First-principles data

With rev-vdW-DF2//r2SCAN+rVV10, we obtain for the removal of one surface atom as H2O(g) on HF/TiO2(110) (rutile, 5.2 molecules nm⁻² adsorbed on the clean surface) (1.15 nm² surface cell) (remark: not checked against measurements; a rebuilt layer, which a real surface needn't reach; an upper bound; sensitive to the slab's thickness) a removal energy at the easiest site found, with any ligands taken from the surface of 1.03 eV.
With HSE06+rVV10 on r2SCAN+rVV10 geometries, we obtain for one Ni atom on free-standing monolayer h-BN with a single B vacancy, at 4% biaxial tension (remark: the same calculation in r2SCAN+rVV10 missed its lab check) an E_ads at the most favorable site, referenced to the isolated atom, positive for binding of 7.60 eV, an ETS − E_free atom for penetration through the sheet of -7.44 eV, an energy at the most stable site relative to an adatom on the pristine sheet of -7.15 eV and an energy at the top of the pass-through path measured from the adatom state on the pristine monolayer of -6.99 eV.
Calculations on a Zn atom (bonded to 4 O; 3.22 Å from the defect) at an O vacancy holding one H (charge -1; as H on metal; the missing O was bonded to 1 In and 2 Ga; nearest metals Ga at 2.0 Å, In at 2.1 Å, Ga at 2.2 Å, Ga at 2.6 Å and Ga at 3.4 Å) in amorphous multicomponent oxide with In, Ga and Zn cations in a mole ratio of 2:3:1 with HSE06 on r2SCAN geometries (remark: such values missed their lab check; a learned potential made the glass; it may ionize in a larger cell; metals trap two of the electrons, and in HSE06 such forms are almost never as stable as charge +1) yield an electric quadrupole interaction constant C_Q(⁶⁷Zn) of 17.1 MHz.
With r2SCAN+rVV10, we obtain for wurtzite Al0.75Sc0.25N with Lu on 12.5% of the cation sites (stress-free, one quasi-random Al30Sc12Lu6N48 cell) a κ⊥ (static, perpendicular to c, fixed strain) of 9.58 and a clamped static relative permittivity along the c axis of 13.78.
With PBEsol on rescaled r2SCAN geometries, we obtain for a freestanding NW (wire axis ∥ [100], D = 0.76 nm) of orthorhombic TiSi [Pnma] (Ti10Si10 per period, 20 atoms in total) (remark: not checked against measurements) an energy per atom relative to the bulk crystal at 0 K of 1.161 eV/atom and an energy relative to bulk, normalised to the nominal surface area (T = 0 K) of 2.42 J/m2.
Calculations on O_i in a supercell of m-HfO2(010) between Pt(111) electrode slabs (1.9 Å from the outermost atomic plane of the electrode at interface 1, 9.4×10¹³ cm⁻²) with hybrid DFT (HSE06) (remark: one site in one model; run without spin) yield an electrons donated by the defect to the electrode (Bader) of -0.91 and a net Bader charge of the O atom of -1.18 e.
With r2SCAN-D4//PBE0-D3(BJ), we obtain for the gas-phase reaction In(OiPr)3 + H2S → In(OiPr)2(SH) + iPrOH (remark: not checked against measurements; the saddle lies below the separated products; the reactants first form a complex; the barrier from the reactants' complex may be much higher) a one-step activation enthalpy at 298 K relative to the separated reactants of -52.5 kJ mol⁻¹.
With B2GP-PLYP-D3(BJ)//ωB97X-D3(BJ), we obtain for the gas-phase dissociation Hf(OMe)4(NCMe) → Hf(OMe)3(NCMe) + OCH3 (NCMe: acetonitrile) (remark: not checked against measurements) a BDE at 0 K of 4.38 eV.
Calculations on the reaction Ni(tmeda)Cl2* + H* → Ni(tmeda)Cl* + HCl* on Ni/Si-terminated NiSi(111) (tmeda: tetramethylethylenediamine) with r2SCAN+rVV10//rev-vdW-DF2 (remark: the same calculation in rev-vdW-DF2 missed its lab check; only an estimate, as no saddle converged; further bonds break past the saddle) yield a reaction barrier referenced to the separately adsorbed reactants of 1.49 eV.
With DFT (PBEsol), we obtain for a single Mo adatom on one layer of pseudomorphic Ru on Mo(110) (remark: not checked against measurements; the added element's arrangement is assumed) a ΔE_hop, easy direction of 0.640 eV and an exchange diffusion barrier with a surface atom of 0.665 eV.
With HSE06 on r2SCAN geometries, we obtain for an In atom (bonded to 5 O at 2.11 to 2.29 Å) in amorphous In-Ga-Zn oxide (In:Ga:Zn = 5:1:3) (defect-free, quenched sample 4) (remark: such values missed their lab check, which had only other elements; a learned potential made the glass) a ¹¹⁵In quadrupolar coupling constant C_Q of -181 MHz.
Calculations on a two-atom system of uncharged Ca and Rb in free space (lowest-energy state found, zero impact parameter, as a function of c.m. collision energy) with scalar-relativistic PBE0 (remark: not checked against measurements) yield a minimum internuclear distance at a collision energy of 1 eV of 2.900 angstrom, a minimum internuclear distance at a collision energy of 3 eV of 2.302 angstrom, a minimum internuclear distance at a collision energy of 10 eV of 1.817 angstrom, a minimum internuclear distance at a collision energy of 30 eV of 1.454 angstrom, a minimum internuclear distance at a collision energy of 100 eV of 1.096 angstrom and a minimum internuclear distance at a collision energy of 300 eV of 0.815 angstrom.
With r2SCAN-D4//ωB97X-D3(BJ), we obtain for dissociative ionization of gaseous AlCl2(OCH2CF3) to AlCl2⁺ + OCH2CF3 + 2e⁻ by electron impact (remark: not checked against measurements) a thermochemical threshold at 0 K of 12.74 eV.
Calculations on B(CF3) → B + CF3 (gas phase) with PBE0-D3(BJ)//ωB97X-D3(BJ) (remark: not checked against measurements) yield a BDE at 0 K of 3.19 eV.
With r2SCAN+rVV10, we obtain for the reaction [C4H12NSi]* + Ru(cymene)(chd) → [C4H12NSi]Ru(cymene)* + chd (Ru(cymene)(chd) = (1,3-cyclohexadiene)(p-cymene)ruthenium) at a full inhibitor layer of bis(dimethylamino)dimethylsilane (bound by SiMe2(NMe2)2 + H* → SiC4H12N* + C2H7N; 2.1 per nm²) on OH-terminated amorphous SiO2 (4.1 OH nm⁻²) (1.45 nm² supercell) (remark: not checked against measurements; a spectator ligand has slipped on or left its metal; one patch of a glass that a learned potential made; the slab has a lower form) a ΔE, separated reactants → separated products of 2.65 eV.
With DFT (PBEsol), we obtain for rock salt Al0.75Sc0.25N with Mg on 12.5% of the cation sites and compensating vacancies on 4.17% of the N sites (stress-free, one quasi-random Al30Sc12Mg6N46 cell) (remark: not checked against measurements) a unit-cell edge length a of 4.216 angstrom.
Calculations on a two-atom system of uncharged Ru and Tl in free space (lowest state identified, spin-unrestricted SCF) with scalar-relativistic MP2 (remark: unlike r2SCAN's) yield a net number of unpaired electrons at 1.8 Å of 1.
With one-shot HSE06 on r2SCAN+rVV10 orbitals and geometries, we obtain for an unsupported (001) nanosheet comprising 6 cationic layers of t-HfO2 (P42/nmc) (indices for (a, b, c) = (3.6, 3.6, 5.2) Å, 1 HF(ads) per 25 Å² on each side) (remark: not checked against measurements; the film left that phase as it relaxed, and what it became depends on the search; sensitive to the arrangement of H; the k-mesh can miss a band edge) an ionisation energy on the higher-vacuum-level side of 8.69 eV, an ionization energy of the surface with the lower vacuum level of 8.47 eV, an EEA on the high-vacuum-level side of the film of 2.76 eV, an electron affinity (EA) on the lower-vacuum-level side of 2.54 eV and a calculated VBM–CBM gap (counting any surface states) of 5.93 eV.
With hybrid DFT (HSE06), we obtain for an O vacancy in the near-interface region of SiO2 on polar-face GaN (interface 2, GaN (000-1) (N face)/amorphous SiO2, d = 5.9 Å into the SiO2, site bonded to 2 Si atoms) (remark: one site in one model) a net spin moment of the cell at charge +1 of 1 μB, a minimum Si–Si distance across the vacancy (q = +1) of 5.69 angstrom and a Hirshfeld spin population of the most spin-polarized atom, Si, charge state +1 of 0.67 μB.
Calculations on an In atom (bonded to 5 O; 3.27 Å from the defect) at interstitial H (charge -1; as H on metal; nearest metals Zn at 1.7 Å, In at 2.0 Å, Ga at 2.7 Å, In at 3.2 Å and In at 3.3 Å) in amorphous multicomponent oxide with In, Ga and Zn cations in a mole ratio of 2:1:1 with LAK on r2SCAN geometries (remark: such values missed their lab check, which had only other elements; a learned potential made the glass; usually not the lowest form at this charge) yield a ¹¹⁵In quadrupolar coupling constant C_Q of -303 MHz.
With DFT (r2SCAN), we obtain for an O atom (bonded to 1 In, 1 Ga and 2 Zn; 3.46 Å from the defect) at an O vacancy holding one H (charge -1; as H on metal; the missing O was bonded to 1 In, 1 Ga and 1 Zn; nearest metals Zn at 1.5 Å, Ga at 1.9 Å, In at 2.2 Å, Zn at 2.7 Å and In at 3.1 Å) in amorphous InGaZnO4 of low density (5.24 g/cm³) (remark: such values missed their lab check; a learned potential made the glass; metals trap two of the electrons, and in HSE06 such forms are almost never as stable as charge +1) a ¹⁷O QCC (C_Q) of 2.91 MHz and a quadrupolar asymmetry parameter ηQ of 0.25.
With r2SCAN-D4//ωB97X-D3(BJ), we obtain for ion-pair production in the gas phase (e + CBrI3 → CI3⁺ + Br⁻ + e) (remark: not checked against measurements) a thermochemical threshold at 0 K of 6.09 eV.
With transition-state theory on rev-vdW-DF2//r2SCAN+rVV10 (no better than guessing on published processes), we obtain for the initial uptake of bis(ethylbenzene)molybdenum after the inhibitor acetic acid (100 Pa; a full layer wherever it stays) on bare Mo(110) vs. a-SiO2 (4.1 OH/nm²) (10 Pa precursor partial pressure) (remark: this method missed its lab check on sticking probabilities; first steps on ideal surfaces, not a film's selectivity; one patch of a glass that a learned potential made; the slab has a lower form; this approach missed its lab check on selectivity; uptake on SiO2 is rough) an orders of magnitude by which uptake on Mo(110) is faster than on SiO2 at 150 °C of 0.9.
Calculations on the gas-phase reaction YCl2(OH) → YCl2 + OH with PBE0-D3(BJ) (remark: not checked against measurements) yield a bond dissociation energy at 298 K (as an enthalpy) of 525.0 kJ mol⁻¹ and a ΔS of reaction at T = 298 K and p = 1 bar of 143 J/(mol K).